compound & symmetry & case & theory & conduction band minimum below the vacuum level [eV] \\
\hline
GaAlO$_{3}$ & R-3 & (10-11) facet, thickness t = 12.1 Å & HSE06@PBE & 3.9 \\